{"formula": "Ba3Cu4P4", "sg": "P-3m1", "case": "Zr substitutional on Ba (ZrBa) (site 2 of 2), 1/9 substitution", "xc": "r2SCAN+SOC", "remark": "doubtful: it includes the strain energy of another functional's geometry", "substitution energy [eV]": 0.13}
{"formula": "CoPt3CuNi3", "sg": "C2", "xc": "r2SCAN meta-GGA", "volume [Å³/atom]": 12.7}
{"formula": "Ir5Rh", "sg": "Amm2", "case": "(110) surface, 5.8 Å film", "xc": "BLYP", "density of states N(E) averaged over approximately E_F ± 0.2 eV [states/eV per atom]": 1.226}
{"formula": "cesium tetrabromothallate(III) (CsTlBr4)", "sg": "P2_12_12_1", "case": "Se substitutional on Br (SeBr) (site 1 of 4), x_Se = 6.25%", "xc": "r2SCAN meta-GGA", "average distance from the dopant site to its nearest neighbor [angstrom]": 2.564, "change in average atomic volume [%]": 1.332}
{"formula": "Ni3PtAg5", "sg": "Imm2", "xc": "DFT (PBEsol)", "volume [Å³/atom]": 14.4}
{"formula": "Ti4AuZnC2", "sg": "P-6m2", "xc": "DFT-LDA", "density of states N(E) averaged over approximately E_F ± 0.4 eV [states/eV per atom]": 0.750}
{"formula": "Ga4N3P", "sg": "R3m", "case": "neutral Ga monovacancy (VGa) (site 2 of 4), 32 atoms per supercell", "xc": "DFT (PBEsol)", "density of states N(E) averaged over approximately E_F ± 0.4 eV [states/eV per atom]": 0.200}
{"formula": "MnCu2Ga(110) slab", "sg": "Fm-3m", "case": "6.2 Å thick", "xc": "DFT (PBEsol)", "nearest-neighbor distance averaged over all atoms [angstrom]": 2.522, "distance between the top and bottom atomic planes of the slab [angstrom]": 4.229, "shortest interatomic distance d_min [angstrom]": 2.513}
{"formula": "Pb3SnO6", "sg": "R-3", "case": "(11-20) surface, 8.9 Å film", "xc": "HSE06 hybrid DFT", "remark": "doubtful: the cells may differ in a second way, such as a distortion that only some of them made, so their differences needn't come from the stated change", "surface energy [J/m²]": 0.70}
{"formula": "Sr2HfS4(100) slab", "sg": "Pbam", "case": "14.6 Å thick", "xc": "r2SCAN+SOC", "remark": "doubtful: it includes the strain energy of another functional's geometry", "surface energy [J/m²]": 0.90}
{"formula": "MgCdSSe", "sg": "P4/mmm", "case": "Au substitutional on Mg (AuMg), 1/8 substitution", "xc": "DFT (PBEsol)", "substitution energy [eV]": 3.70}
{"formula": "Au2In3", "sg": "P-3m1", "xc": "HSE06 hybrid DFT", "formation energy from the elements [eV/atom]": -0.18}